Computed values

According to harmonic transition-state theory on rev-vdW-DF2, SiH₂Cl₂(a) → SiHCl₂(a) + H(a) on the Ni(111) facet (remark: this method missed its lab check on barriers; it probably has a faster way to split; no saddle, as the path falls straight to the products; a reactant or product has no intact minimum) has a log10 kb (s⁻¹ per site, unit coverages) at 300 °C of 9.9. According to harmonic transition-state theory on RPBE//rev-vdW-DF2, ligand dissociation Cu(P(CH₃)₃)* → Cu* + P(CH₃)₃* on the Al-terminated (001) face of θ-CuAl₂ (remark: the surface itself rearranges) has a log10 kb (s⁻¹ per site, unit coverages) at 300 °C of 10.6. At the harmonic transition-state theory on rev-vdW-DF2 level, the reaction MoO(CH3)Cl3* → MoOCl3* + CH3* on Mo(110) (remark: this method missed its lab check on barriers; a lower path, on which other bonds change too, may exist; a reactant or product has no intact minimum) shows a log10 kb (s⁻¹ per site, unit coverages) at 300 °C of -3.0. According to harmonic transition-state theory on rev-vdW-DF2, Ta(C₂H₅)Cl₄(a) → TaCl₄(a) + C₂H₅(a) at the Al-terminated Al₃Ta(110) surface (remark: this method missed its lab check on barriers; the program warned about an electronic state) has a log10 kb (s⁻¹ per site, unit coverages) at 300 °C of 0.8. At the harmonic transition-state theory on RPBE//rev-vdW-DF2 level, RhH(PF₃)₂* → RhH(PF₃)* + PF₃* on Rh(111) (remark: a ligand is bound by another atom than usual) shows a log10 kb (s⁻¹ per site, unit coverages) at 300 °C of 12.0. According to harmonic transition-state theory on optB88-vdW//rev-vdW-DF2, SiF₃I(ads) → SiF₂I(ads) + F(ads) on Ni-terminated δ-Ni₂Si(100) (axes b < a < c) (remark: the same calculation in rev-vdW-DF2 missed its lab check on barriers; a bond is so stretched that an adsorbate may be little more than its pieces; DFT didn't follow the whole path) has a log10 kb (s⁻¹ per site, unit coverages) at 300 °C of -1.4. At the harmonic transition-state theory on RPBE//rev-vdW-DF2 level, the elementary step NbF₅* + * → NbF₄* + F* on NbSi₂(10-12) with Si termination shows a log10 kb (s⁻¹ per site, unit coverages) at 300 °C of 2.3 and a reactive sticking coefficient at 300 °C (log10) of -10.9. According to harmonic transition-state theory on r2SCAN+rVV10//rev-vdW-DF2, the elementary step COH* → OH* + C* on the silicon-terminated (011) surface of PtSi (indexed with b < a < c) (remark: the same calculation in rev-vdW-DF2 missed its lab check on barriers) has a log10 kb (s⁻¹ per site, unit coverages) at 300 °C of -8.7.